Simulation summary

Task: estimate the HISS result for the (11$\bar{2}$0) surface plane of V$_{2}$S$_{3}$ [R$\bar{3}$c, #167] (11.2 Å film).
Answer: largest spin moment on one atom 1.904 μB

Q: What does HSE06 give for rhenium incorporated on the vanadium sublattice in zircon-type VScO$_{4}$ [I4$_{1}$/amd, #141] (1 in 8) (remark: doubtful: two programs disagree under PBEsol)?
A: The largest spin moment on one atom is 0.890 μB.

Q: What does r2SCAN-L give for MnPbTeO6 [P312] (remark: not the ground state)?
A: The largest spin moment on one atom is 2.670 μB.

Q: What does LDA give for a neutral missing gallium atom (site 1 of 4) in AlGa$_{2}$PAs$_{2}$ [P3m1, #156] (48-atom cell)?
A: The largest spin moment on one atom is 0.167 μB.

Task: estimate the LDA+U result for KNaPuCl6 [Cm].
Answer: largest spin moment on one atom 4.335 μB

Task: estimate the HISS result for a free-standing 2D crystal of VSe$_{2}$ [R3m, #160] (2 layers).
Answer: largest spin moment on one atom 1.266 μB

Q: What does SCAN+rVV10 give for AlVO$_{3}$ [P2$_{1}$/m, #11] (remark: not the ground state)?
A: The largest spin moment on one atom is 1.875 μB.

Q: What does r2SCAN give for monoclinic Gd$_{2}$SiO$_{5}$?
A: The largest spin moment on one atom is 6.931 μB.

Q: What does r2SCAN give for Br substituting for O (1-fold site) in BaTiV2O8 [P-3m1] (1 in 24) (remark: doubtful: the run may have ended in a false, metastable or unconverged electronic or spin state)?
A: The largest spin moment on one atom is 0.500 μB.

Q: What does HSE06 give for FeSeO$_{4}$ [Pmn2$_{1}$, #31] (remark: not the ground state)?
A: The largest spin moment on one atom is 3.611 μB.

Task: estimate the HSE12s result for CsSmS2 [R-3m].
Answer: largest spin moment on one atom 5.046 μB

Task: estimate the PBEsol result for the (010) surface plane of HoH$_{2}$O$_{2}$Cl [P2$_{1}$/m, #11] (5.4 Å film).
Answer: largest spin moment on one atom 3.855 μB

Task: estimate the HSE06 result for Nb substituting for Si in α-cristobalite SiO2 [P41212] (25% Nb) (remark: doubtful).
Answer: largest spin moment on one atom 0.439 μB

Task: estimate the PBEsol+U result for the (010) surface plane of NiMnIn$_{2}$O$_{6}$ [P2$_{1}$/c, #14] (5.3 Å film).
Answer: largest spin moment on one atom 3.006 μB

Q: What does WC give for ReSi$_{11}$N$_{16}$ [P1, #1]?
A: The largest spin moment on one atom is 0.362 μB.

Task: estimate the HISS result for Ir2InO6 [P-31m] (remark: doubtful: the cell's symmetry or starting geometry may have kept it from a lower structure).
Answer: largest spin moment on one atom 0.844 μB

Q: What does HSE06 give for Na2FeSe2 [Ibam] (remark: not the ground state)?
A: The largest spin moment on one atom is 3.521 μB.

Task: estimate the r2SCAN result for the (100) surface plane of AlFeLa$_{2}$O$_{6}$ [I4/m, #87] (10.8 Å film) (remark: not the ground state; doubtful: the result may have an error that comes from the set-up or the analysis).
Answer: largest spin moment on one atom 4.017 μB

Q: What does HLE17 give for a free-standing 2D crystal of CoC$_{4}$N$_{2}$H$_{4}$Cl$_{2}$?
A: The largest spin moment on one atom is 0.921 μB.

Task: estimate the BEEF-vdW result for a neutral missing platinum atom in a sheet of NiPt$_{3}$O$_{8}$ (36-atom cell).
Answer: largest spin moment on one atom 0.177 μB

Q: What does r2SCAN+rVV10 give for Fe2P2O7 [P21/c]?
A: The largest spin moment on one atom is 3.518 μB.

Task: estimate the r2SCAN result for the (100) surface plane of VNa$_{3}$Br$_{6}$ [C2, #5] (6.7 Å film).
Answer: largest spin moment on one atom 1.884 μB

Q: What does r2SCAN+rVV10 give for the (010) surface plane of BiFePb$_{2}$O$_{6}$ [C2/m, #12] (5.7 Å film) (remark: not the ground state)?
A: The largest spin moment on one atom is 2.101 μB.

Task: estimate the r2SCAN result for the (100) surface plane of CuCeOTe [P4/nmm, #129] (4.0 Å film).
Answer: largest spin moment on one atom 0.931 μB

Task: estimate the PBEsol+SOC result for NiMg$_{4}$O$_{5}$ [C2/m, #12].
Answer: largest spin moment on one atom 1.520 μB and largest orbital moment on one atom, in size 0.132 μB

Task: estimate the PBEsol+SOC result for Cu$_{2}$Cr$_{2}$SbS$_{6}$ [C2/m, #12].
Answer: largest spin moment on one atom 2.683 μB and largest orbital moment on one atom, in size 0.026 μB

Q: What does PBEsol give for the (11-20) surface of RbMnVCl6 [P312] (6.3 Å film)?
A: The largest spin moment on one atom is 4.225 μB.

Q: What does PBEsol give for the (110) surface plane of HoOH [F$\bar{4}$3m, #216] (9.2 Å film)?
A: The largest spin moment on one atom is 3.833 μB.

Task: estimate the mBEEF result for the (11$\bar{2}$0) surface plane of VInMgCl$_{6}$ [P312, #149] (12.6 Å film).
Answer: largest spin moment on one atom 1.981 μB

Q: What does TM give for CrKO$_{2}$ [P6$_{3}$/mmc, #194] (remark: not the ground state)?
A: The largest spin moment on one atom is 2.829 μB.

Task: estimate the HSE06 result for U3O8 [Cmmm].
Answer: largest spin moment on one atom 0.837 μB

Task: estimate the HISS result for the (11$\bar{2}$0) surface plane of MnLa$_{2}$MgO$_{6}$ [R$\bar{3}$, #148] (11.0 Å film) (remark: doubtful: the result may have an error that comes from the set-up or the analysis).
Answer: largest spin moment on one atom 2.723 μB